Calculated properties

[DFT (r2SCAN)] orthorhombic NaGe3P3 (Pmc2_1): C44 = 11.1 GPa, C55 = 32.6 GPa, C66 = 13.0 GPa